Calculated properties

With r²SCAN+rVV10, we obtain for V5Cr3 (R32) a volume of 13 A^3/atom. Calculations on FePdCu2 (P4mm) (uniaxial strain ∥ [100]: -2%) with GGA-PBEsol yield a lowest zone-center optical phonon frequency (negative if imaginary) of 120.0 cm^-1. With r²SCAN, we obtain for Mg2STe (R3m) a volume of 28 A^3/atom. With r²SCAN, we obtain for ordered CuS0.5Te0.5 (P-4m2) an E_f of -0.2 eV/atom. Calculations on Li3AgBr3I (Cm) with HSE yield a B0 of 20 GPa. With HSE, we obtain for MgNa2SiSe4 (I-42m) an E_f of -1.0 eV/atom. Calculations on BaZn3 (P4/mmm) with MS-PBEl yield a volume of 23 A^3/atom. Calculations on NbAsS (Immm) with DFT-LDA yield an average DOS within approximately ±0.2 eV of the Fermi level of 0.809 states/eV per atom.